Calculated properties

With DD-PBE0 on HSE06 geometries, we obtain for O on N's site next to interstitial O in β-Si3N4 (P63/m) (charge 0, spin 1/2, on the N site with 3 Si at a mean 1.73 Å, about Cs symmetry) a total spin population on the N atoms of 0.36 electrons, a total spin population on the O atoms of 0.65 electrons and a total spin population on the Si atoms of -0.01 electrons.